{"compound": "MgLa2SiS6", "space_group": "R-3", "method": "GAM", "formation enthalpy [eV per atom]": -1.13}
{"compound": "Ti3Co2Cu", "space_group": "P4/mmm", "method": "GGA-PBEsol", "formation enthalpy [eV per atom]": -0.28}
{"compound": "HfMn2Zn3", "space_group": "P4/mmm", "method": "HSE06", "remark": "not the ground state", "formation enthalpy [eV per atom]": -0.11}
{"compound": "CaTcF6", "space_group": "Fm-3m", "method": "WC", "formation enthalpy [eV per atom]": -2.84}
{"compound": "Pt2In3", "space_group": "P-3m1", "method": "LDA", "formation enthalpy [eV per atom]": -0.50}
{"compound": "YAgAl", "space_group": "P-6m2", "method": "RPA@r²SCAN", "formation enthalpy [eV per atom]": -0.44}
{"compound": "MgCd3SeTe3", "space_group": "Amm2", "method": "GGA-PBEsol", "formation enthalpy [eV per atom]": -0.52}
{"compound": "Mo2SSe3", "space_group": "P-1", "method": "PET-OMat-S (machine-learned potential)", "remark": "doubtful: it includes the strain energy of another functional's geometry", "formation enthalpy [eV per atom]": -0.60}
{"compound": "VW3O8", "space_group": "Pmmm", "method": "GGA-PBEsol", "formation enthalpy [eV per atom]": -2.10}
{"compound": "SbBPAs", "space_group": "R3m", "method": "r²SCAN", "remark": "doubtful: it includes the strain energy of another functional's geometry", "formation enthalpy [eV per atom]": 0.01}
{"compound": "Ag8CuSb3", "space_group": "P3m1", "method": "SevenNet-0 (machine-learned potential)", "formation enthalpy [eV per atom]": 0.15}
{"compound": "cubic zinc sulfide", "method": "GGA-PBEsol", "formation enthalpy [eV per atom]": -0.83, "expt.": "formation enthalpy = -1.0674 eV/atom (sphalerite, 298.15 K)"}
{"compound": "HfNi6Zn", "space_group": "P-6m2", "method": "HSE06", "remark": "doubtful: it includes the strain energy of another functional's geometry", "formation enthalpy [eV per atom]": -0.22}
{"compound": "YSi3", "space_group": "I4/mmm", "method": "AM05", "remark": "doubtful: it includes the strain energy of another functional's geometry", "formation enthalpy [eV per atom]": -0.48}
{"compound": "LaRu12", "space_group": "I4/mmm", "method": "r²SCAN", "formation enthalpy [eV per atom]": 0.20}
{"compound": "In3AlN3Sb", "space_group": "Pm", "method": "GGA-PBEsol", "formation enthalpy [eV per atom]": -0.10}